First-principles data

1. dissociation of adsorbed BCl2 into adsorbed BCl and Cl on Rh(100): RPBE//rev-vdW-DF2 (remark: not checked against measurements) reaction energy (each species adsorbed separately) -1.15 eV
2. reaction Ru(Me-amd)(CO)* → Ru(CO)* + Me-amd* on Ru(10-15) precovered with 11.8 O per nm², 1.35 nm² cell, Me-amd: N,N'-dimethylacetamidinate: r²SCAN+rVV10//rev-vdW-DF2 (remark: this method puts whole depositions too far uphill; the layer rearranges into a higher form than its reference, and a lower one may exist; the search may have missed a lower arrangement of the layer) reaction energy (each species adsorbed separately) -1.88 eV
3. clean Si(001)-2x1, rebonded SB-stepped, reaction C2H2(g) → C2H2* (addition to dangling bonds; one C atom bonds to each site) at two neighbouring rebonded atoms at a step's foot (bare Si and bare Si), cell cross-section 4.73 nm² parallel to the surface: HSE06-D3(BJ)//r²SCAN+rVV10 (remark: not checked against measurements; a structure isn't fully relaxed; the steps were kept buckled, though a level form with spins is lower in some methods) reaction energy (from the separated reactants to the product) -3.29 eV
4. OH-terminated amorphous InGaZnO4 (6.9 OH/nm²), reaction O-H* + Ta(NMe2)5 → O-Ta(NMe2)4* + HNMe2 (first ligand exchange), cell cross-section 1.16 nm² parallel to the surface: rev-vdW-DF2//r²SCAN+rVV10 (remark: not checked against measurements; one patch of a glass that a learned potential made; other bonds change too) reaction energy (from the separated reactants to the separated products) -2.26 eV, reaction energy (from the separated reactants to the adsorbed products, before desorption) -2.70 eV, desorption energy of the gaseous product 0.44 eV